[PET-OMat-S (machine-learned potential)] monoclinic C3 Ta2 Zr2 (C2/m), +1.5% shear strain between [001] and [010]: energy relative to the unstrained cell = 1.405 meV/atom, shear stress = 2.161 GPa
[PET-OMat-S (machine-learned potential)] orthorhombic O5 Ru1 W1 (Amm2), +1.5% biaxial strain in the (100) plane: energy relative to the unstrained cell = 8.248 meV/atom, mean in-plane stress, positive in tension = 6.206 GPa
[MS-PBEl] tetragonal Au4 Mg3 Nb1 (P4/mmm), +2% biaxial strain in the (001) plane: energy relative to the unstrained cell = 3.691 meV/atom, mean in-plane stress, positive in tension = 1.380 GPa
[BEEF-vdW] stannite Cu2CdSnSe4 (I-42m), -2% uniaxial strain along [100]: energy relative to the unstrained cell = 0.995 meV/atom, uniaxial stress, positive in tension = -0.594 GPa
[GGA-PBEsol] monoclinic Cd5 Hg1 S3 Se2 Te1 (Cm), -0.8% biaxial strain in the (001) plane: energy relative to the unstrained cell = 0.859 meV/atom, mean in-plane stress, positive in tension = -0.526 GPa
[PET-MAD-S 1.6 (machine-learned potential)] orthorhombic Ge1 Pd1 S1 (Pca2_1), -0.75% biaxial strain in the (010) plane: energy relative to the unstrained cell = 1.442 meV/atom, mean in-plane stress, positive in tension = -1.820 GPa
[GGA-PBEsol] orthorhombic Pt1 Si1 Zr1 (Pnma), +2% uniaxial strain along [001], other dimensions held: energy relative to the unstrained cell = 7.085 meV/atom, uniaxial stress, positive in tension = 6.865 GPa
[CHGNet 0.3.0 (machine-learned potential)] trigonal Co7 Cu1 Ni2 (P3m1), -3.6% uniaxial strain along [0001]: energy relative to the unstrained cell = 9.084 meV/atom, uniaxial stress, positive in tension = -7.978 GPa